Simulation summary

amorphous InGaZnO$_{4}$ with 6.9 OH/nm², band of the Hf-O stretch of O bonded to Hf and In (mixed with the In-O stretch of O bonded to Hf and In; one mode per cell) at the reacting site after the step O-H* + O-HfCl3* → (O)2HfCl2* + HCl (earlier: HfCl4 binds at O-H and loses Cl as HCl), 1.2 nm² surface cell
functional: PBEsol
remark: not checked against measurements; one small patch, and a learned potential made the glass; the product may have lower forms
IR intensity per cell with the field normal to the surface: 120 km/mol

amorphous SiO$_{2}$ with a surface OH density of 4.1 nm⁻², reaction O-H* + O-B(NMe2)2* → (O)2B(NMe2)* + HNMe2 (later ligand exchange; following O-H* + B(NMe2)3 → O-B(NMe2)2* + HNMe2; the grafted B is bonded to one O of the surface), cell area 1.45 nm²
functional: HSE06-D3(BJ)//r2SCAN+rVV10 with a CCSD(T) cluster correction
remark: r2SCAN+rVV10 missed its lab check on barriers; one patch of a glass that a learned potential made
E$_{a}$: 0.64 eV
activation barrier for the reverse reaction, starting from the adsorbed products: 0.99 eV